{"formula": "hydroxylated m-ZrO₂(1̄11) with 4.5 bridging OH/nm²", "case": "reaction Ru(tmm)(CO)3 → Ru(tmm)(CO)2* + CO (Ru(tmm)(CO)3 = tricarbonyl(trimethylenemethane)ruthenium) at a full inhibitor layer of aniline (bound by aniline + OH* → C6H6N* + H2O; 2.3 per nm²), less one molecule per cell,, lateral cell area 1.33 nm², under 10 Pa of gas", "xc": "transition-state theory on HSE06-D3(BJ)//r2SCAN+rVV10", "remark": "not checked against measurements; an unconfirmed saddle; with estimated vibrations", "Arrhenius activation energy of the reaction from the adsorbed state at 250 °C [eV]": 1.90, "log10[k(250 °C)/s⁻¹] for the adsorbed precursor state reacting": -5.2, "log10 of the rate constant of the reverse reaction in s⁻¹ at 250 °C": 7.5, "log10 of the reaction probability at 250 °C": -11.9}
{"formula": "clean ruthenium (0001) surface", "case": "reaction Ru(EtCp)2 → C14H17Ru* + H* (by C-H scission; Ru(EtCp)2 = bis(ethylcyclopentadienyl)ruthenium) at a full inhibitor layer of acetic acid (bound by AcOH → C2H3O2* + ½ H2; 7.6 per nm²), less one molecule per cell,, lateral cell area 1.57 nm², under 10 Pa of gas", "xc": "transition-state theory on r2SCAN+rVV10", "remark": "not checked against measurements; with estimated vibrations", "Arrhenius activation energy of the reaction from the adsorbed state at 250 °C [eV]": 0.77, "log10(A / s⁻¹) for the reaction from the adsorbed state at 250 °C": 12.8, "log10[k(250 °C)/s⁻¹] for the adsorbed precursor state reacting": 5.4, "log10 of the rate constant of the reverse reaction in s⁻¹ at 250 °C": 7.1, "log10 of the reaction probability at 250 °C": -7.6}
{"formula": "clean tungsten (110) surface", "case": "reaction toluidine → C7H8N* + H* (by C-H scission; toluidine = p-toluidine), lateral cell area 1.13 nm², under 10 Pa of gas", "xc": "transition-state theory on rev-vdW-DF2//r2SCAN+rVV10", "remark": "this method missed its lab check on sticking probabilities", "Arrhenius activation energy of the reaction from the adsorbed state at 250 °C [eV]": 0.51, "log10[k(250 °C)/s⁻¹] for the adsorbed precursor state reacting": 7.8, "log10 of the rate constant of the reverse reaction in s⁻¹ at 250 °C": 1.5, "log10 of the reaction probability at 250 °C": 0.0}
{"formula": "clean copper (111) surface", "case": "reaction [C6H13S]* + Hf(NMe2)4 → NMe2* + [C6H13S]Hf(NMe2)3 (Hf(NMe2)4 = tetrakis(dimethylamido)hafnium) at a full inhibitor layer of hexanethiol (bound by HexSH → C6H13S* + ½ H2; 6.1 per nm²), lateral cell area 1.48 nm², under 10 Pa of gas", "xc": "transition-state theory on optB88-vdW//r2SCAN+rVV10", "remark": "not checked against measurements; a surface atom is drawn up, over an unknown barrier; an inhibitor lifts off the surface, over an unknown barrier; from a constrained structure, not a true saddle; with estimated vibrations", "Arrhenius activation energy of the reaction from the adsorbed state at 250 °C [eV]": 3.25, "log10[k(250 °C)/s⁻¹] for the adsorbed precursor state reacting": -21.4, "log10 of the reaction probability at 250 °C": -35.5}